trigonal MnVAsP in P3m1, no. 156, at 6 GPa
functional: rSCAN
net moment: 0.46 μB/atom

manganese monoselenide, isolated sheet
functional: DFT (LDA)
remark: not the ground state
net moment: 0.64 μB/atom

Fe5CdO8 in F-43m, at 3 GPa
functional: DFT-PBE
net moment: 1.00 μB/atom

tetragonal potassium trifluoroferrate(II) in P4/mmm, no. 123, +3% shear strain between [001] and [110]
functional: DFT-PBEsol
net moment: 0.00 μB/atom

orthorhombic Fe7Ni in Cmmm, no. 65
functional: DFT-PBEsol
net moment: 2.17 μB/atom

orthorhombic TiNbVN3 in Imm2, no. 44, +3% uniaxial strain along [100]
functional: DFT-PBE
net moment: 0.13 μB/atom

Cu2CoSnSe4 in Fmm2, +3% uniaxial strain along [001]
functional: DFT (LDA)
net moment: 0.00 μB/atom

WVSeTe3 in P3m1
functional: vdW-DF-cx
net moment: 0.14 μB/atom

tetragonal Fe2CoNi2 in I4mm, no. 107
functional: WC
net moment: 1.55 μB/atom

FePt2Ni in P4/mmm, +1% biaxial strain in the (110) plane
functional: DFT-PBE
net moment: 1.19 μB/atom

rhombohedral Li8MnO6 in R-3, no. 148, at 2.5 GPa
functional: DFT (r2SCAN)
net moment: 0.20 μB/atom

monoclinic strontium cobalt tungstate in P21/c, no. 14
functional: DFT (r2SCAN)
net moment: 0.30 μB/atom